We ran DFT-HSE06 on Gd$_{\mathrm{Ta}}$ in LaTaO$_4$ (lanthanum tantalate) (Cmc2$_1$, #36) (1 in every 4 substituted) (remark: doubtful: it includes the strain energy of another functional's geometry) and found that its substitution energy is 3.6 eV.
When a neutral P-on-Ga antisite (site 4 of 5) in Ga5Al2P7 (R3m) (42-atom cell, from the pure elements) is calculated with DFT (LDA) (remark: doubtful: it includes the strain energy of another functional's geometry), the defect formation enthalpy ΔH$_f$ is 2.7 eV.